First-principles data

β-Ga2O3 (space group C2/m), interstitial Al, charge +3, no free-carrier scattering, 1e20 defects/cm³ | PBEsol (partly with r2SCAN force constants) + T-matrix and Boltzmann transport (remark: the same calculation in r2SCAN missed its lab check on dopants that give free carriers; the defect's scattering is probably a little low) | average phonon-defect scattering rate at 1.5 THz due to force-constant changes only: 15 ns⁻¹ | average phonon-defect scattering rate at 2 THz due to force-constant changes only: 110 ns⁻¹ | average phonon-defect scattering rate at 3 THz due to force-constant changes only: 190 ns⁻¹ | average phonon-defect scattering rate at 4 THz due to force-constant changes only: 160 ns⁻¹ | average phonon-defect scattering rate at 6 THz due to force-constant changes only: 210 ns⁻¹
indium gallium zinc oxide (space group #160), substitutional Sb impurity at the Ga site, ordered model, charge q = 0, n_def = 1×10²⁰ cm⁻³ | HSE06 (partly with r2SCAN force constants) + T-matrix and Boltzmann transport (remark: the same calculation in r2SCAN missed its lab check; the real, disordered material conducts heat much less well) | average phonon-defect scattering rate at 0.5 THz due to force-constant changes only: 0.070 ns⁻¹ | average phonon-defect scattering rate at 1 THz due to force-constant changes only: 1.9 ns⁻¹ | average phonon-defect scattering rate at 1.5 THz due to force-constant changes only: 41 ns⁻¹